DFT results

r²SCAN+rVV10 gives a surface Hf atom (bonded to 6 O, and to O of the adsorbate; 1.8 Å below the adsorbate-free surface's top heavy atom; one of 3 alike) beside intact adsorbed Ti(OMe)4 on hydroxylated monoclinic HfO₂(-111) surface (2.3 terminal OH/nm², 2.3 bridging OH/nm²) (coverage 0.76 × 10¹⁴ cm⁻²) (remark: a bond of the surface opens) a minimum Hf–O bond length of 2.04 angstrom, a longest Hf–O bond length of 2.29 angstrom and a Hf(surface)-O(adsorbate) bond distance of 2.27 angstrom.
PBEsol predicts that the band of the symmetric Si-O stretch of O bonded to C and Si (mixed with the skeletal bend at Si bonded to C and three O; one mode per cell) at the reacting site after the step O-H* + SiPh(OMe)3 → O-SiPh(OMe)2* + MeOH on hydroxylated (101) face of α-cristobalite SiO₂ with 4.9 OH nm⁻² present as single silanols (cell covering 1.6 square nanometres) (remark: such values missed their lab check in r2SCAN+rVV10; another conformer than in r2SCAN+rVV10; the product may have lower forms) has a harm. freq. of 767 cm-1.